Task: estimate the rev-vdW-DF2//r2SCAN+rVV10 result for an inhibitor layer of butylsilane (bound by SiH3(nBu) → SiC4H11* + ½ H2) on pristine W(110) (1.48 nm² cell) (remark: r2SCAN+rVV10 missed its lab check on layers' densities and losses; a denser layer of further products may form).
Answer: saturation uptake per unit area, until sites run out or further molecules gain over 2.0 eV less than the first 4.7 molecules per nm²